| Crystal | Symmetry | Functional | G [GPa] | Young's modulus [GPa] |
|---|---|---|---|---|
| tetragonal Mn$_4$Ni$_7$Zn | P4mm, No. 99 | r2SCAN meta-GGA | 88 | 224 |
| hexagonal ScNi$_3$H | P6$_3$/mmc, No. 194 | r2SCAN meta-GGA | 72 | 188 |
| LaMgSi2 | Cmmm | r2SCAN meta-GGA | 57 | 137 |
| zinc-blende AlP | - | DFT (PBEsol) | 46 | 117 |